First-principles data

With r2SCAN with HSE06 band edges, we obtain for a Te_{Ge} center in monoclinic GeTe2O6 (P21/c) (remark: further charges may be stable) a transition level (2+/0) above Ev of 2.75 eV and a transition level (2+/0) below Ec of 2.63 eV.
Calculations on a V_{H} center in monoclinic C7H6N4Zn (C2/c) (site 8f at 0.01 0.24 0.88) with r2SCAN+rVV10 with HSE06 band edges yield a donor level (1+/0) above Ev of 1.16 eV, a donor level (1+/0) below Ec of 4.03 eV, an acceptor level (0/1−) above Ev of 4.23 eV and an acceptor level (0/1−) below Ec of 0.96 eV.
With r2SCAN with HSE06 band edges, we obtain for a Ga_{Ag} center in chalcopyrite GaAgS2 (I-42d) (remark: further charges may be stable) a double donor level (2+/1+) above Ev of 1.35 eV, a double donor level (2+/1+) below Ec of 0.89 eV, a donor level (1+/0) above Ev of 1.42 eV and a donor level (1+/0) below Ec of 0.83 eV.
With r2SCAN with HSE06 band edges, we obtain for a H_{i} center in pyrochlore Sn2Lu2O7 a transition level (1+/1−) above Ev of 3.37 eV and a transition level (1+/1−) below Ec of 1.04 eV.